## magnesium scandium chromium sulfide Mg2Sc3CrS8 (R-3m, rhombohedral)
r²SCAN results
total magnetic moment per atom: 0.00 μB/atom

## zirconium aluminum antimonide Zr2AlSb3 (P-4m2, tetragonal)
vdW-DF-cx results
total magnetic moment per atom: 0.00 μB/atom

## YMnNi4 (F-43m)
r²SCAN results
total magnetic moment per atom: 0.94 μB/atom

## BaBe(PO4)F (Cc)
r²SCAN results
total magnetic moment per atom: 0.00 μB/atom

## indium bismuth arsenide In8BiAs7 (F-43m, cubic)
r2SCAN+rVV10 results
total magnetic moment per atom: 0.00 μB/atom

## Ni4Ta2O9 (Pbcn)
r²SCAN results
total magnetic moment per atom: 0.00 μB/atom

## Sr2ZnP2 (I4/mmm)
r²SCAN results
total magnetic moment per atom: 0.00 μB/atom

## cubic perovskite BZO
r²SCAN results
total magnetic moment per atom: 0.00 μB/atom

## cesium copper cobalt fluoride CsCuCoF6 (C2/c, monoclinic)
r²SCAN results
total magnetic moment per atom: 0.00 μB/atom

## strontium cobalt fluoride SrCo2F6 (P-31m, trigonal)
r2SCAN+U results
remark: the magnetic order is undecided
total magnetic moment per atom: 0.67 μB/atom

## AgSbS (Pnma)
r2SCAN+rVV10 results
total magnetic moment per atom: 0.00 μB/atom

## niobium iron germanide NbFeGe (P-62m, hexagonal)
r²SCAN results
total magnetic moment per atom: 0.00 μB/atom

## lanthanum iridium oxide La4IrO7 (C2/m, monoclinic)
r²SCAN results
remark: the magnetic order is undecided
total magnetic moment per atom: 0.01 μB/atom

## magnesium orthogermanate (Fd-3m, cubic)
r²SCAN results
total magnetic moment per atom: 0.00 μB/atom

## sodium platinum oxide NaPt3O6 (Cmmm, orthorhombic)
r²SCAN results
remark: the magnetic order is undecided
total magnetic moment per atom: 0.06 μB/atom

## Ca5P8 (C2/m)
r2SCAN+rVV10 results
total magnetic moment per atom: 0.00 μB/atom